DFT results

(001)-oriented CoP₂Ru surface (P2₁/m), 11.5 Å thick; DFT-PBEsol (remark: doubtful); electronic DOS in a window of about ±0.2 eV centered on the Fermi energy 0.534 states/eV per atom